{"formula": "wurtzite CdS", "sg": "No. 186", "case": "Ni at an interstitial site (Niᵢ)", "xc": "DFT-HSE06", "Ni–S nearest-neighbour bond length for charge +2 [Å]": 2.26, "Ni–S nearest-neighbour bond length for charge +1 [Å]": 2.28}
{"formula": "3R-MoS2", "sg": "R3m", "case": "Ni on Mo's site", "xc": "DFT-HSE06", "Ni–S nearest-neighbour bond length for charge 0 [Å]": 2.19, "Δr(Ni) from the lattice site, q = 0 [Å]": 0.57, "Ni–S nearest-neighbour bond length for charge -1 [Å]": 2.38, "Δr(Ni) from the lattice site, q = -1 [Å]": 0.01, "Ni–S nearest-neighbour bond length for charge -2 [Å]": 2.18, "Δr(Ni) from the lattice site, q = -2 [Å]": 0.64}
{"formula": "Ni adatom on free-standing monolayer GaS", "xc": "DFT-HSE06", "remark": "such sites, shapes and spins missed their lab check", "d(Ni–S) to the nearest neighbour at q = -1 [Å]": 2.10, "z(Ni) − z(outer atomic plane), charge state q = -1 [Å]": 0.23, "Ni Bader charge, charge state -1 [e]": 0.11, "total spin magnetisation (q = -2) [μB]": 0.0, "d(Ni–S) to the nearest neighbour at q = -2 [Å]": 2.12, "z(Ni) − z(outer atomic plane), charge state q = -2 [Å]": 0.24}